Task: estimate the TASK result for dangling bond on a Ge atom bonded to three Ge, with added F, near the interface of nitrided GeO2 on Ge(001) (0.9 Å deep in Ge, measured from interface 2) (remark: one site in one model; one charge is only metastable; a lower structure may be missing; the same calculation in HSE06 missed its lab check).
Answer: 0/-2 trap level above the germanium valence band edge 1.65 eV

Q: What does r2SCAN give for H_i close to the Ge(001)–SiO2 boundary (amorphous SiO2 layer, 2.4 Å away from interface 2, bonded to 1 oxygen when the charge is +1 and to 1 hydrogen when it is -1) (remark: one site in one model; the defect moves or rebonds away from this site; its depth differs with its charge; the same calculation in HSE06 missed its lab check)?
A: The +1/-1 trap level above the germanium valence band edge is 0.14 eV.

Q: What does HISS give for a Ge vacancy near the interface of HfO2 on Ge(001) (4.7 Å into the Ge from interface 1, the upper (001) face of Ge against HfO2, at a site bonded to 4 Ge) (remark: one site in one model; one charge is only metastable; not converged with the cell's size; the same calculation in HSE06 missed its lab check)?
A: The -3/-4 trap level above the germanium valence band edge is 1.30 eV.

Task: estimate the HISS result for interstitial H near the interface of pseudomorphic Ge on Si(001) (interface 1, 6.8 Å deep in Si, 2 bonded Si neighbours when charged +1, 1 when charged -1) (remark: one site in one model; a metastable level in HSE06; the same calculation in HSE06 missed its lab check).
Answer: +1/0 trap level above the germanium valence band edge 0.17 eV

Q: What does HISS give for H_i close to the Ge(001)–Al2O3 boundary (0.2 Å into the Ge from interface 1, the upper (001) face of Ge against Al2O3, bonded to 1 O at charge +1, bonded to 1 Ge at charge -1) (remark: one site in one model; its depth differs with its charge; the same calculation in HSE06 missed its lab check)?
A: The +1/-1 trap level above the germanium valence band edge is 0.93 eV.